MACE-MPA-0+D3(BJ) (machine-learned potential) gives rhombohedral KScSTe [R3m] ([11-20] axis strained uniaxially by -0.75%) an energy relative to the unstrained cell of 0.287 meV/atom and a uniaxial stress, positive in tension of -0.463 GPa.
PBEsol predicts that half-Heusler YPdBi has a lowest optical phonon at the zone centre (negative if imaginary) of 132.5 cm⁻¹.